compound  functional  remark  forward activation barrier from the adsorbed reactant [eV]
the reaction SiHOCH(CH3)2* → SiOCH(CH3)2* + H* on Si/Ti-terminated Ti5Si3(0001)  r²SCAN+rVV10//rev-vdW-DF2  the same calculation in rev-vdW-DF2 missed its lab check; run without spin, with rev-vdW-DF2's change with spin added; the program warned about an electronic state; the barrier may be too low, as DFT didn't follow the whole path  0.75